* Ge2OSe6Sr2Zn (P-421m, #113): r²SCAN mass density 4.64 g/cc, formation energy with respect to competing phases -6 meV atom⁻¹, cohesive energy E_c 3.88 eV atom⁻¹
* B2Co2Sm (I4/mmm, #139): r²SCAN enthalpy of formation -0.5 eV atom⁻¹
* CsScInF7 (Pmma): r²SCAN volume per atom 15 Å3/atom
* K3Ag3Bi2 (R-3m): HSE06 calculated band-gap energy 1.5 eV